Computed values

[DFT (r2SCAN)] ordered InSb0.5P0.5 in R3m: bulk modulus = 52 GPa
[DFT (r2SCAN)] Cu2ZnSiSe2S2 in C2: bulk modulus = 80 GPa